{"compound": "HfZr2Pt4Bi4", "space_group": "I-42m, tetragonal", "method": "WC", "remark": "doubtful: it includes the strain energy of another functional's geometry", "E_f [eV per atom]": -0.7}